Computed values

## reaction Mo((CH3)3CN)2(NH)* → Mo((CH3)3CN)2N* + H* on Mo/N-terminated β-Mo2N(001)
optB88-vdW//rev-vdW-DF2 results
remark: this method puts whole depositions too far uphill; the program warned about an electronic state
ΔrE for separately adsorbed species: 0.27 eV

## gaseous Ir(Me-amd)2, name: bis(N,N'-dimethylacetamidinato)iridium
ωB97M-V//ωB97X-D3(BJ) results
remark: not checked against measurements; more diffuse functions might bind the anion more
electron affinity E(optimized neutral) − E(optimized anion): 0.03 eV
anion VDE: 0.11 eV

## dissociation of adsorbed RuH(PF3)2 into adsorbed Ru(PF3)2 and H on Ru(0001)
harmonic transition-state theory on optB88-vdW//rev-vdW-DF2 results
remark: the same calculation in rev-vdW-DF2 missed its lab check on barriers
log10 of the backward rate constant in site⁻¹ s⁻¹ at 300 °C and unit coverages: 10.5

## anatase titanium dioxide (No. 141), Cu_{Ti}, charge -2, spin 1/2, about C2v symmetry, nucleus: Ti with 6 O at 1.83 to 2.02 Å, 2.99 Å from the atom with the most spin, mean of 4 alike
hybrid DFT (HSE06) results
remark: not checked against measurements
⁴⁷Ti QCC: -12.7 MHz
asymmetry parameter of the electric-field-gradient (EFG) tensor: 0.14